Task: estimate the r2SCAN meta-GGA result for Na3Np3SnS8 (space group R-3m).
Answer: net magnetization 0.36 T and DOS spin polarization at EF 73 %

Q: What does r2SCAN meta-GGA give for the bismuth molybdenum oxide Bi14MoO24 (space group I4/m, No. 87)?
A: The computed direct gap Eg,dir with spin-orbit coupling included is 0.31 eV.

Task: estimate the r2SCAN+U result for the rubidium strontium neptunium oxide Rb4SrNp3O12 (space group Im-3m, No. 229).
Answer: E_above_hull 0.0 meV per atom and ρ 6.69 g/cc

Q: What does r2SCAN+rVV10 give for Cs8Au3Cl4F (space group R-3m)?
A: The F 2p orbital occupancy per atom is 5.8 and the fluorine 2p band centre (filled states only, valence band top at zero) is -1.70 eV.